r²SCAN predicts that Au_Ga at the As-core Lomer edge dislocation in GaAs (F4̄3m) (Burgers vector 1/2⟨110⟩, line along ⟨110⟩, glide plane (001), core structure: 5/7 ring, one defect per 16.0 Å of line) (remark: this method missed its lab check in Si; the clean dislocation would itself be charged; includes the potential of a charged line, which depends on the cell; the crystal between the cell's cores is strongly sheared) has a dislocation binding energy (positive = attractive), E_F at 47% of the gap above the VBM, charge -2 at the core and -1 in the bulk of 1.65 eV.

HSE06 on r2SCAN geometries predicts that Si-site B at the Si-core 90° partial (Shockley type, basal plane) in SiC (P6₃mc) (4H polytype, Burgers vector 1/3⟨1-100⟩, line along ⟨11-20⟩, glide plane (0001), core structure: glide set, with the single-period reconstruction, one defect per 12.3 Å of line) (remark: the same calculation in r2SCAN missed its lab check in Si) has a binding energy to the dislocation (positive = attractive) for a mid-gap Fermi level, charge state 0 at the core and -1 in the bulk of 1.18 eV, an E_b to the dislocation (q = 0, E_b > 0 attractive) of 2.60 eV and an E_b to the dislocation (q = -1, E_b > 0 attractive) of 0.82 eV.